{"formula": "Sn6Cu5Co", "sg": "R-3, #148", "case": "(11-20) surface, 10.6 Å thick film", "xc": "DFT-r2SCAN", "mean nearest-neighbour distance [Å]": 2.530, "vertical distance between the film's topmost and bottommost nuclei [Å]": 9.283, "shortest nearest-neighbor distance [Å]": 2.476}
{"formula": "Au4MgCa2Sr", "sg": "R-3m, #166", "case": "(10-10) surface, 7.2 Å thick film", "xc": "DFT-r2SCAN", "mean nearest-neighbour distance [Å]": 2.886, "vertical distance between the film's topmost and bottommost nuclei [Å]": 6.784, "shortest nearest-neighbor distance [Å]": 2.686}
{"formula": "LaK3F6", "sg": "C2/m, #12", "case": "(010) surface, 13.3 Å thick film", "xc": "DFT-HSE06", "mean nearest-neighbour distance [Å]": 2.399, "vertical distance between the film's topmost and bottommost nuclei [Å]": 12.45, "shortest nearest-neighbor distance [Å]": 2.231}
{"formula": "Ga2Zn2Pt2Mg", "sg": "R-3m, #166", "case": "(11-20) surface, 4.3 Å thick film", "xc": "DFT-r2SCAN", "mean nearest-neighbour distance [Å]": 2.536, "vertical distance between the film's topmost and bottommost nuclei [Å]": 2.889, "shortest nearest-neighbor distance [Å]": 2.492}
{"formula": "Pd2Au6Al", "case": "(100) film, about 14 Å thick (on the ordered crystal's own axes), with Cu for the outermost Au", "xc": "DFT-PBEsol", "mean nearest-neighbour distance [Å]": 2.622, "distance between the outermost atomic planes [Å]": 11.90, "shortest interatomic distance between a substituted site and the remainder of the film [Å]": 2.549}
{"formula": "Pd7InGe2", "sg": "I4/mmm", "case": "(100) surface, 4.0 Å film", "xc": "DFT-r2SCAN", "mean nearest-neighbour distance [Å]": 2.531, "vertical distance between the film's topmost and bottommost nuclei [Å]": 2.161, "shortest nearest-neighbor distance [Å]": 2.451}
{"formula": "Mg2PtSn", "sg": "P63/mmc", "case": "(0001) surface, 8.4 Å film", "xc": "DFT-r2SCAN", "mean nearest-neighbour distance [Å]": 2.717, "vertical distance between the film's topmost and bottommost nuclei [Å]": 6.997, "shortest nearest-neighbor distance [Å]": 2.670}
{"formula": "Cd3ZnS2Se2", "sg": "Amm2", "case": "(010) surface, 10.5 Å film", "xc": "DFT-PBEsol", "mean nearest-neighbour distance [Å]": 2.451, "vertical distance between the film's topmost and bottommost nuclei [Å]": 10.28, "shortest nearest-neighbor distance [Å]": 2.384}
{"formula": "tellurium", "sg": "Pm-3m, #221", "case": "(311) surface, 10.5 Å thick film", "xc": "DFT-r2SCAN", "mean nearest-neighbour distance [Å]": 3.009, "vertical distance between the film's topmost and bottommost nuclei [Å]": 9.116, "shortest nearest-neighbor distance [Å]": 2.900}
{"formula": "TaZr3Se7Te", "sg": "Cm, #8", "case": "sheet, N = 2 layers", "xc": "r2SCAN+D3(BJ)", "mean nearest-neighbour distance [Å]": 2.657, "distance between the outermost atomic planes [Å]": 9.861, "average interlayer spacing [Å]": 6.322}
{"formula": "WTi4Ge3", "sg": "I4/mcm, #140", "case": "(101) surface, 11.3 Å thick film", "xc": "DFT-r2SCAN", "mean nearest-neighbour distance [Å]": 2.594, "vertical distance between the film's topmost and bottommost nuclei [Å]": 10.07, "shortest nearest-neighbor distance [Å]": 2.512}
{"formula": "Co5Pt4Ni4", "sg": "I4/m", "case": "(110) surface, 13.0 Å film", "xc": "DFT-r2SCAN", "mean nearest-neighbour distance [Å]": 2.472, "vertical distance between the film's topmost and bottommost nuclei [Å]": 12.31, "shortest nearest-neighbor distance [Å]": 2.406}